DFT results

## In3BiTe4 (I4/mmm), (100) surface, 9.4 Å film
HISS results
density of states within about 0.2 eV of the Fermi level: 0.471 states/eV per atom

## Sc6Sn2O (P-3m1), (0001) facet, 20.4 Å thick
OFR2 results
density of states within about 0.2 eV of the Fermi level: 1.243 states/eV per atom

## RhAl6Ge2 (P-62m), (10-10) surface, 5.8 Å film
r²SCAN results
density of states within about 0.2 eV of the Fermi level: 0.349 states/eV per atom

## TiNb2Mo (Fm-3m)
SG4 results
density of states within about 0.2 eV of the Fermi level: 1.513 states/eV per atom
mean Fermi velocity: 4.401 10⁵ m/s

## LuNiAl2 (Cmcm), (001) facet, 10.2 Å thick
r²SCAN+rVV10 results
density of states within about 0.2 eV of the Fermi level: 0.528 states/eV per atom

## Sc2Ni2Zn (Immm), (010) facet, 10.2 Å thick
LDA results
density of states within about 0.2 eV of the Fermi level: 0.872 states/eV per atom

## ZrCd (P4/nmm), (110) surface, 4.3 Å film
LDA results
density of states within about 0.2 eV of the Fermi level: 1.087 states/eV per atom

## Ba3Au4Cu2 (C2/m)
HSE06 results
density of states within about 0.2 eV of the Fermi level: 0.321 states/eV per atom

## Au2SnSb2 (R-3m), (10-11) surface, 10.6 Å film
PBEsol results
density of states within about 0.2 eV of the Fermi level: 0.419 states/eV per atom

## BaIr2In5 (Immm), (100) surface, 6.5 Å film
PBEsol results
density of states within about 0.2 eV of the Fermi level: 0.530 states/eV per atom

## SnTe2 (P-3m1), (10-10) facet, 11.1 Å thick
optPBE-vdW results
density of states within about 0.2 eV of the Fermi level: 0.727 states/eV per atom

## Y2Pt2Sn (P4/mbm)
HISS+SOC results
density of states within about 0.2 eV of the Fermi level: 0.363 states/eV per atom

## ScTi3, thin film exposing the (001) face, t_film ≈ 9 Å, surface ∥ parent {0001}_hex
r²SCAN results
density of states within about 0.2 eV of the Fermi level: 1.353 states/eV per atom

## SrRh2Ga2 (P4/nmm), (100) facet, 8.7 Å thick
HLE17 results
remark: doubtful
density of states within about 0.2 eV of the Fermi level: 0.372 states/eV per atom

## ScRh4 (I4/m), (110) facet, 4.3 Å thick
r²SCAN results
density of states within about 0.2 eV of the Fermi level: 1.362 states/eV per atom

## Ag2Pd3Sn (C2/m), (010) surface, 4.2 Å film
r²SCAN results
density of states within about 0.2 eV of the Fermi level: 0.502 states/eV per atom

## NbCo4Al5 (P4/mmm), (110) facet, 8.0 Å thick
r²SCAN results
density of states within about 0.2 eV of the Fermi level: 0.653 states/eV per atom

## TaMoSi (P-62m), (10-10) facet, 6.0 Å thick
PBEsol results
density of states within about 0.2 eV of the Fermi level: 0.631 states/eV per atom

## Y2SbTe (P4/mmm), (110) facet, 18.3 Å thick
TM results
remark: doubtful
density of states within about 0.2 eV of the Fermi level: 0.362 states/eV per atom

## TiVC2 (P63/mmc)
PBEsol results
density of states within about 0.2 eV of the Fermi level: 0.670 states/eV per atom
shear modulus (Hill average): 141.5 GPa
Young's modulus (Hill average): 366.0 GPa
elastic constant C11: 528.0 GPa
elastic constant C12: 148.3 GPa
elastic constant C13: 210.2 GPa

## Co2Pt2Ni3 (C2/m)
PBEsol results
density of states within about 0.2 eV of the Fermi level: 1.055 states/eV per atom
spin polarisation near the Fermi level: -67.01 %
shear modulus (Hill average): 108.8 GPa
Young's modulus (Hill average): 284.4 GPa
largest spin moment on one atom: 1.815 μB
Poisson's ratio (Hill average): 0.306

## Sc2PBi (R-3m), (11-20) facet, 7.6 Å thick
PBEsol results
density of states within about 0.2 eV of the Fermi level: 0.583 states/eV per atom

## Ba2ZnAl2 (Immm), (010) facet, 10.3 Å thick
vdW-DF results
density of states within about 0.2 eV of the Fermi level: 0.972 states/eV per atom

## Ti3RuPd4 (P4/mmm), (110) facet, 11.2 Å thick
optB88-vdW results
density of states within about 0.2 eV of the Fermi level: 0.747 states/eV per atom